Calculated properties

Calculations on ordered Hf0.5Zr0.5Se1.75Te0.25 (No. 6) (+1.5% uniaxial strain along [100], other dimensions held) with BEEF-vdW yield an energy relative to the unstrained cell of 1.758 meV/atom and a uniaxial stress, positive in tension of 1.351 GPa.

With DFT (PBEsol), we obtain for beta-tridymite SiO2 (No. 194) (+2.4% shear strain between [1-100] and [0001]) an energy relative to the unstrained cell of 1.376 meV/atom and a shear stress of 1.053 GPa.